At the r²SCAN level, Au2RuMoO6 (space group P1) shows a volume of 13.3 Å³/atom.